r²SCAN run on orthorhombic Ga2TiMg5 (C222, #21) finished: enthalpy of formation = -0.05 eV/atom